With ωB97X-D3(BJ), we obtain for gaseous PbCl2⁻ (doublet, anion of: lead dichloride) a harmonic vibrational frequency of mode 1 of 3 (ascending order) of 78 cm⁻¹, a harmonic vibrational frequency of mode 2 of 3 (ascending order) of 239 cm⁻¹ and a harmonic vibrational frequency of mode 3 of 3 (ascending order) of 261 cm⁻¹.

With GGA-PBEsol, we obtain for the band of the torsion of OH bonded to Si (the lower in wavenumber of 2 such; one mode per cell) at the reacting site after the step O-H* + SiMe3(NMe2) → O-SiMe2(NMe2)* + CH4 on amorphous SiO2 with 4.1 OH per nm² (1.5 nm² cell) (remark: such values missed their lab check in r2SCAN+rVV10; one small patch, and a learned potential made the glass; the product may have lower forms) an ω_harm of 861 cm⁻¹.

With HSE06 at r2SCAN's lattice, we obtain for a defect pair of a Be atom occupying a Ga lattice site and a H interstitial defect (Be_Ga–H_i) in GaN (charge 0, C3v symmetry, local vibrational mode: the 2nd highest of 5, shared by the defect's H and Be, 2-fold degenerate) a harmonic vibrational wavenumber of 839 cm⁻¹.

Calculations on the band of the scissor of NH2 bonded to two Si (one mode per cell) at the reacting site after the step N-MoF5* + N2H4 → N-MoF4(NHNH2)* + HF (earlier: MoF6 binds at N-H and loses F as HF; one surface proton had also moved) on β-Si3N4(0001) surface terminated with 6.0 NH2 and 6.0 NH per nm² (1.5 nm² cell) with rev-vdW-DF2 (remark: such values missed their lab check in r2SCAN+rVV10; the product may have lower forms) yield an ω_harm of 1537 cm⁻¹.

With ωB97X-D3(BJ), we obtain for gaseous TaH2⁺ (triplet, cation of: tantalum dihydride) a harmonic vibrational frequency of mode 1 of 3 (ascending order) of 675 cm⁻¹, a harmonic vibrational frequency of mode 2 of 3 (ascending order) of 2005 cm⁻¹ and a harmonic vibrational frequency of mode 3 of 3 (ascending order) of 2018 cm⁻¹.

Calculations on gaseous TeO(OH) (name: hydroxooxotellurium) with ωB97X-D3(BJ) yield a harmonic vibrational frequency of mode 1 of 6 (ascending order) of 227 cm⁻¹, a harmonic vibrational frequency of mode 2 of 6 (ascending order) of 240 cm⁻¹, a harmonic vibrational frequency of mode 3 of 6 (ascending order) of 646 cm⁻¹, a harmonic vibrational frequency of mode 4 of 6 (ascending order) of 888 cm⁻¹, a harmonic vibrational frequency of mode 5 of 6 (ascending order) of 950 cm⁻¹ and a harmonic vibrational frequency of mode 6 of 6 (ascending order) of 3818 cm⁻¹.

Calculations on N on a lattice site (N_Ge) in Ge (at the measured lattice, charge +1, Td symmetry, local vibrational mode: the only one, 3-fold degenerate) with HSE yield a harmonic wavenumber for a supercell of 64 lattice sites with single-k-point sampling of 417 cm⁻¹.

Calculations on gaseous CuBr2⁻ (singlet, anion of: copper dibromide) with ωB97X-D3(BJ) yield a harmonic vibrational frequency of mode 1 of 4 (ascending order) of 81 cm⁻¹, a harmonic vibrational frequency of mode 2 of 4 (ascending order) of 82 cm⁻¹, a harmonic vibrational frequency of mode 3 of 4 (ascending order) of 180 cm⁻¹ and a harmonic vibrational frequency of mode 4 of 4 (ascending order) of 320 cm⁻¹.

With r2SCAN+rVV10, we obtain for the band of the Cu-S stretch of S bonded to C and two Cu (mixed with the skeletal bend at S bonded to C and two Cu; skeletal bend at CH2 bonded to C and S; one mode per cell) at the reacting site after the step EtSH → SEt* + H* (EtSH dissociates at a bond to H) on pristine Cu(111) slab (0.9 nm² cell) (remark: such values missed their lab check in r2SCAN+rVV10; the product may have lower forms) an ω_harm of 355 cm⁻¹ and a harmonic vibrational frequency upon H-to-D isotopic substitution of 333 cm⁻¹.

Calculations on the band of the skeletal bend at Mo bonded to Cl and four O (mixed with the Zn-O stretch of OH bonded to Mo and Zn; the lower in wavenumber of 2 such; one mode per cell) at the reacting site after the step O-H* + MoO2Cl2 → O-MoO2Cl* + HCl on ZnO(0001) (wurtzite, hydroxylated, bridging OH 5.6/nm²) (1.1 nm² cell) with r2SCAN+rVV10 (remark: such values missed their lab check in r2SCAN+rVV10; the slab has an unscreened polarization field; the product may have lower forms) yield an ω_harm of 354 cm⁻¹ and a harmonic vibrational frequency upon H-to-D isotopic substitution of 343 cm⁻¹.

With HSE06 at r2SCAN's lattice, we obtain for a defect pair of a Ga atom occupying a Ge lattice site and a H interstitial defect (Ga_Ge–H_i) in rutile GeO2 (P42/mnm) (charge 0, C1 symmetry, local vibrational mode: the highest of 3, mainly a stretch of O-H) a harmonic vibrational wavenumber of 3470 cm⁻¹.

Calculations on gaseous AsOBr (name: bromooxoarsenic) with ωB97X-D3(BJ) yield a harmonic vibrational frequency of mode 1 of 3 (ascending order) of 222 cm⁻¹, a harmonic vibrational frequency of mode 2 of 3 (ascending order) of 315 cm⁻¹ and a harmonic vibrational frequency of mode 3 of 3 (ascending order) of 1072 cm⁻¹.